| Formula | Symmetry | Case | Functional | Remark | Result |
|---|---|---|---|---|---|
| alpha-Al2O3 | - | cerium at the aluminum position (CeAl), charge state +1, free-carrier scattering neglected, directionally averaged | PBEsol (partly with r2SCAN force constants) + T-matrix and Boltzmann transport | the same calculation in r2SCAN missed its lab check on dopants that give free carriers; the defect's scattering is probably a little low; may not be converged in the phonon mesh | n_defect for a 10% reduction in κL at 300 K 1.4e+19 per cm³; n_defect for a 50% reduction in κL at 300 K 2.4e+20 per cm³ |
| monoclinic HfO2 | - | iron at the hafnium position (FeHf), defects with charge -1 and 5 unpaired electrons, no phonon scattering by free carriers, mean over crystal directions | r2SCAN + T-matrix and Boltzmann transport | this method missed its lab check on dopants that give free carriers; the defect's scattering is probably a little low; leaves out scattering by the defect's spin or reorientation; the host's anharmonic force constants fit less well than usual | n_defect for a 10% reduction in κL at 300 K 8.6e+19 per cm³ |
| B3 AlP | - | silicon at the phosphorus position (SiP), -1 charge state, excluding phonon scattering by free carriers | HSE06 (partly with r2SCAN force constants) + T-matrix and Boltzmann transport | the same calculation in r2SCAN missed its lab check on dopants that give free carriers; the defect's scattering is probably a little low; the change in the bonds probably reaches beyond the atoms calculated | n_defect for a 10% reduction in κL at 300 K 6.3e+19 per cm³ |
| zinc-blende BP | F-43m | phosphorus vacancies, +1 charge state, excluding phonon scattering by free carriers | r2SCAN + T-matrix and Boltzmann transport | this method missed its lab check on dopants that give free carriers; a lower structure may have been missed; this charge state may not be the stable one | n_defect for a 10% reduction in κL at 300 K 2.5e+18 per cm³; n_defect for a 50% reduction in κL at 300 K 3.3e+19 per cm³ |
| Si-I | - | tantalum on a lattice site (TaSi), -1 charge state with 2 unpaired e⁻, excluding scattering by free carriers | HSE06 (partly with r2SCAN force constants) + T-matrix and Boltzmann transport | the same calculation in r2SCAN missed its lab check on dopants that give free carriers; leaves out scattering by the defect's spin or reorientation; from a small supercell, whose images affect the defect strongly | n_defect for a 10% reduction in κL at 300 K 1.3e+18 per cm³; n_defect for a 50% reduction in κL at 300 K 3.3e+19 per cm³ |
| zinc-blende GaAs | F-43m | boron interstitial defect (B_i), +1 charge state, excluding phonon scattering by free carriers | PBEsol (partly with r2SCAN force constants) + T-matrix and Boltzmann transport | the same calculation in r2SCAN missed its lab check on dopants that give free carriers; the defect's scattering is probably a little low; from a small supercell, whose images affect the defect strongly | n_defect for a 10% reduction in κL at 300 K 5.8e+18 per cm³; n_defect for a 50% reduction in κL at 300 K 1.2e+20 per cm³ |
| 3C-SiC | - | hydrogen interstitial defect (H_i), -1 charge state, excluding phonon scattering by free carriers | PBEsol (partly with r2SCAN force constants) + T-matrix and Boltzmann transport | the same calculation in r2SCAN missed its lab check on dopants that give free carriers; the defect's scattering is probably a little low; may not be converged in the phonon mesh | n_defect for a 10% reduction in κL at 300 K 1.4e+19 per cm³; n_defect for a 50% reduction in κL at 300 K 3.2e+20 per cm³ |
| zinc-blende AlSb | - | tellurium at the antimony position (TeSb), +1 charge state, excluding phonon scattering by free carriers | PBEsol (partly with r2SCAN force constants) + T-matrix and Boltzmann transport | the same calculation in r2SCAN missed its lab check on dopants that give free carriers; the defect's scattering is probably a little low | n_defect for a 10% reduction in κL at 300 K 1.3e+20 per cm³ |
| bixbyite In2O3 | Ia-3 | Se on O's site, neutral | r2SCAN + T-matrix and Boltzmann transport | this method missed its lab check | n_defect for a 10% reduction in κL at 300 K 3.5e+19 per cm³; n_defect for a 50% reduction in κL at 300 K 8.1e+20 per cm³ |
| wurtzite GaN | P6_3mc | strontium at the gallium position (SrGa), charge state -1, free-carrier scattering neglected, directionally averaged | r2SCAN + T-matrix and Boltzmann transport | this method missed its lab check on dopants that give free carriers; the defect's scattering is probably a little low | n_defect for a 10% reduction in κL at 300 K 3.4e+18 per cm³; n_defect for a 50% reduction in κL at 300 K 6.1e+19 per cm³ |
| zinc-blende GeSi | - | iron at the germanium position (FeGe), ordered approximant, q = -1 defect with 1 unpaired e⁻, free-carrier scattering not included | r2SCAN + T-matrix and Boltzmann transport | this method missed its lab check on dopants that give free carriers; leaves out scattering by the defect's spin or reorientation; rough, as its electronic state depends on the k-points; the real, disordered material conducts heat much less well | n_defect for a 10% reduction in κL at 300 K 5.1e+17 per cm³; n_defect for a 50% reduction in κL at 300 K 1.6e+19 per cm³ |
| monoclinic ZrO2 | P2_1/c | nitrogen at the oxygen position (NO), defect of charge -1 on a 3-coordinated O site, orientation average, excluding phonon scattering by free carriers | HSE06 (partly with r2SCAN force constants) + T-matrix and Boltzmann transport | the same calculation in r2SCAN missed its lab check on dopants that give free carriers; the defect's scattering is probably a little low; the host's anharmonic force constants fit less well than usual | n_defect for a 10% reduction in κL at 300 K 5.4e+20 per cm³ |